DFT results

1. Pd2Pt4Ta (C2/m, monoclinic): DFT (r2SCAN) shear modulus 83.9 GPa, Young's modulus 227 GPa, Poisson ratio 0.35, density 18.2 g/cm³, hydrostatic bulk modulus 252 GPa, universal anisotropy index 0.65
2. CLu3Tl (Pm-3m, cubic): DFT (r2SCAN) shear modulus 82.0 GPa, Young's modulus 191 GPa, Poisson ratio 0.16, density 11.5 g/cm³, hydrostatic bulk modulus 94.0 GPa, universal anisotropy index 0.03